Computed values

Q: What does r²SCAN on HSE06 geometries give for the point defect Rh$_\text{Hf}$ in m-HfO$_2$ (charge +2, spin 3/2, about C1 symmetry, nucleus: O with 3 Hf at 2.05 to 2.12 Å, 5.18 Å from the atom with the most spin) (remark: a lower, rearranged state exists; the sign means little, as η is near 1)?
A: The ¹⁷O quadrupolar coupling constant C$_Q$ is -0.93 MHz.